{"formula": "Ti2PbSrO6", "sg": "R3", "xc": "r2SCAN", "r2SCAN high-frequency relative permittivity": 6.07}
{"formula": "CN|Si1Ge1Si1|H at +0.5% strain with 25×10¹² holes per cm²", "xc": "Quantum ESPRESSO (PBE, charged gate)", "Stark-induced change in the band gap [meV]": -4, "gate bias (VG) [V]": -6.07, "capacitive equivalent oxide thickness (CET) [nm]": 1.78}
{"formula": "EuBaF4", "sg": "R-3m", "xc": "r2SCAN", "remark": "the magnetic order is undecided", "highest magnetic moment on any atom [Bohr magnetons]": 6.78, "magnetic polarization J [T]": 0.75, "FM stabilisation energy against the most favourable competing order [meV per magnetic atom]": 0.0}
{"formula": "cubic BN, doped with 10^18.7 cm⁻³ Be, grown at 1700 °C with anion share 1 and 10^−3.5 bar of hydrogen, annealed at 575 °C", "xc": "HSE06 (33% exact exchange in cubic BN) defect energies in mass action", "remark": "hydrogen from H2 or its compound with the anion, whichever gives it the lower chemical potential", "base-10 logarithm of the hole concentration per cm³": 17.40, "supersaturation expressed as a chemical potential difference [eV]": 0.0265}
{"formula": "CoSn2TaS8", "sg": "P1", "xc": "r2SCAN+rVV10", "calculated band-gap energy [eV]": 0.99}
{"formula": "cerium-doped {Ca10Y2}[Ga6Mg2](Si12)O48 garnet", "xc": "VASP (PBE)", "a_host [Å]": 12.135, "emitted photon energy [eV]": 2.344, "vibrational width (T = 300 K) [meV]": 242}
{"formula": "defect chalcopyrite Al2HgTe4", "xc": "vdW-DF3-opt2", "mean atomic volume [Å³/atom]": 32.2}
{"formula": "IrEuP", "sg": "P2_13", "xc": "r2SCAN", "ΔEf [eV per atom]": -1.22}